DFT results

Formula & Symmetry & Theory & Result \\
\hline
tetragonal TiNi$_2$Zn & P4/mmm, tetragonal & DFT (r2SCAN) & Bader partial charge averaged over Ti sites 1.42 e; Bader partial charge averaged over Ni sites -0.76 e; Bader partial charge averaged over Zn sites 0.09 e \\
monoclinic CaVAs$_2$O$_7$ & P2$_1$/c, monoclinic & r2SCAN+U & Bader partial charge averaged over Ca sites 1.66 e; Bader partial charge averaged over V sites 2.15 e; Bader partial charge averaged over As sites 2.34 e; Bader partial charge averaged over O sites -1.21 e \\
YTe3 & Cmcm & r2SCAN+rVV10 & Bader partial charge averaged over Y sites 1.82 e; Bader partial charge averaged over Te sites -0.61 e \\
tetragonal Sc$_2$MgCu$_2$ & P4/mbm, tetragonal & DFT (r2SCAN) & Bader partial charge averaged over Sc sites 1.46 e; Bader partial charge averaged over Mg sites 1.22 e; Bader partial charge averaged over Cu sites -2.07 e \\
rhombohedral Sc$_2$TlP & R$\bar{3}$m, rhombohedral & DFT (r2SCAN) & Bader partial charge averaged over Sc sites 1.58 e; Bader partial charge averaged over Tl sites -1.23 e; Bader partial charge averaged over P sites -1.93 e \\
tetragonal SrCuGe & I4$_1$md, tetragonal & DFT (r2SCAN) & Bader partial charge averaged over Sr sites 1.38 e; Bader partial charge averaged over Cu sites -0.42 e; Bader partial charge averaged over Ge sites -0.96 e \\
monoclinic Na$_2$InAcF$_8$ & P2/m, monoclinic & DFT (r2SCAN) & Bader partial charge averaged over Na sites 0.91 e; Bader partial charge averaged over In sites 2.21 e; Bader partial charge averaged over Ac sites 2.47 e; Bader partial charge averaged over F sites -0.81 e \\
monoclinic Sn$_3$AsSCl & P2$_1$/m, monoclinic & r2SCAN+rVV10 & Bader partial charge averaged over Sn sites 0.88 e; Bader partial charge averaged over As sites -0.91 e; Bader partial charge averaged over S sites -1.02 e; Bader partial charge averaged over Cl sites -0.72 e \\
monoclinic Rb$_4$Bi$_2$O$_5$ & Cm, monoclinic & DFT (r2SCAN) & Bader partial charge averaged over Rb sites 0.84 e; Bader partial charge averaged over Bi sites 1.53 e; Bader partial charge averaged over O sites -1.28 e \\
monoclinic MnPd$_3$Te$_8$ & C2/m, monoclinic & r2SCAN+rVV10 & Bader partial charge averaged over Mn sites 0.83 e; Bader partial charge averaged over Pd sites -0.15 e; Bader partial charge averaged over Te sites -0.05 e \\
monoclinic In$_5$Te & Cm, monoclinic & DFT (r2SCAN) & Bader partial charge averaged over In sites 0.14 e; Bader partial charge averaged over Te sites -0.72 e \\
tetragonal Fe$_5$Al$_4$Si & P4/mmm, tetragonal & DFT (r2SCAN) & Bader partial charge averaged over Fe sites -1.34 e; Bader partial charge averaged over Al sites 1.60 e; Bader partial charge averaged over Si sites 0.31 e \\
orthorhombic Fr$_3$O$_4$At & Imm2, orthorhombic & r2SCAN+rVV10 & Bader partial charge averaged over Fr sites 0.85 e; Bader partial charge averaged over O sites -1.24 e; Bader partial charge averaged over At sites 2.40 e \\
orthorhombic BaZn$_2$Ga & Amm2, orthorhombic & DFT (r2SCAN) & Bader partial charge averaged over Ba sites 1.17 e; Bader partial charge averaged over Zn sites -0.34 e; Bader partial charge averaged over Ga sites -0.49 e \\
rhombohedral Tl$_4$Y$_3$ScS$_8$ & R$\bar{3}$m, rhombohedral & r2SCAN+rVV10 & Bader partial charge averaged over Tl sites 0.62 e; Bader partial charge averaged over Y sites 2.01 e; Bader partial charge averaged over Sc sites 1.89 e; Bader partial charge averaged over S sites -1.30 e \\
orthorhombic ZrCrAl$_4$ & Pmma, orthorhombic & DFT (r2SCAN) & Bader partial charge averaged over Zr sites 1.22 e; Bader partial charge averaged over Cr sites -2.63 e; Bader partial charge averaged over Al sites 0.35 e \\